Computed values

With r²SCAN+U, we obtain for rhombohedral Ag3 Cr1 F6 (space group R-3c, rhombohedral) a conduction-band effective mass parallel to the ab plane of 0.54 m0 and an electron effective mass along the c axis of 0.57 m0.
With r²SCAN+U+rVV10, we obtain for K2NiCl5 (space group I4mm) a conduction-band effective mass parallel to the ab plane of 1.9 m0 and an electron effective mass along the c axis of 39 m0.
With r²SCAN+rVV10, we obtain for monoclinic Pt1 Se4 Sn1 (space group P2/m, monoclinic) an electron mass 4° off the c-axis of 0.40 m0, an electron effective mass at 4° from the normal to the bc plane of 0.59 m0 and an effective electron mass in the b direction of 1.1 m0.
With DFT (r2SCAN), we obtain for tetragonal Cu2 Ge1 Mn1 S4 (space group I-42m, tetragonal) a conduction-band effective mass parallel to the ab plane of 0.46 m0 and an electron effective mass along the c axis of 0.62 m0.
With r²SCAN+U, we obtain for CsIn2CrF6 (space group Pnnm) an effective electron mass in the b direction of 1.2 m0, a m_e* along a of 1.2 m0 and an electron effective mass along the c axis of 1.6 m0.
Calculations on orthorhombic As1 Nb1 O5 (space group Pna2_1, orthorhombic) with DFT (r2SCAN) yield an electron effective mass along the c axis of 0.39 m0 and an effective electron mass in the b direction of 29 m0.
With r²SCAN+U, we obtain for monoclinic Co3 F12 K4 (space group C2/m, monoclinic) an effective electron mass in the b direction of 34 m0 and a m_e* along a of 36 m0.
Calculations on GdBi2O4Cl (space group P4/mmm) with DFT (r2SCAN) yield a conduction-band effective mass parallel to the ab plane of 0.25 m0 and an electron effective mass along the c axis of 0.49 m0.
Calculations on monoclinic C2H4CdIN5 (space group P2_1/c, monoclinic) with r²SCAN+rVV10 yield an effective mass m_n* for electrons 18° away from the a axis of 0.58 m0, an effective electron mass in the b direction of 0.83 m0 and a m_e* at 18° from the ab-plane normal of 1.4 m0.
Calculations on monoclinic Er2 Na3 Te6 Tm1 (space group C2/m, monoclinic) with r²SCAN+rVV10 yield an effective electron mass in the b direction of 0.39 m0, a m_e* along a of 0.39 m0 and an effective mass of electrons along the ab-plane normal of 0.64 m0.
Calculations on (H3O)Br·H2O (space group P21/c) with r²SCAN+rVV10 yield a conduction-band effective mass along the [101] axis of 0.38 m0 and an electron effective mass perpendicular to that direction of 0.40 m0.
Calculations on K3Ag3ZnF8 (space group R-3m) with DFT (r2SCAN) yield a conduction-band effective mass parallel to the ab plane of 0.56 m0 and an electron effective mass along the c axis of 0.70 m0.